Sn3ZnS4 in R-3m
functional: DFT (LDA)
density of electronic states g(E) within roughly 0.2 eV on either side of the Fermi level: 0.079 states/eV per atom

BaLaO8P2 in P-3m1
functional: MACE-MPA-0 (machine-learned potential)
elastic stiffness c11: 95.43 GPa
elastic stiffness c12: 45.56 GPa
elastic stiffness c13: 33.21 GPa
elastic stiffness c33: 74.97 GPa
elastic stiffness c44: 8.54 GPa

AlKSe2 in I-42d, at 8 GPa
functional: DFT-r2SCAN
mean atomic volume: 23.3 Å³ per atom

ilmenite-type LiNbO3, +1.5% uniaxial strain along [1-100]
functional: DFT-PBEsol
strain energy per atom: 1.117 meV/atom
σ_uniaxial (tensile > 0): 2.229 GPa